Calculated properties

amorphous InGaZnO4 bearing 6.9 OH groups per square nanometer, surface Ga atom (bonded to 4 O, and to Cl of the adsorbate; 2.0 Å below the adsorbate-free surface's top heavy atom) beside intact adsorbed AlCl3, surface coverage 0.86 nm⁻² / r2SCAN+rVV10 (remark: one small patch, and a learned potential made the glass; the surface is metastable, as it has a lower form; a bond of the surface opens) / shortest bond length Ga-O 1.84 Å / longest bond length Ga-O 2.11 Å / bond length Ga-Cl (to the adsorbate) 2.58 Å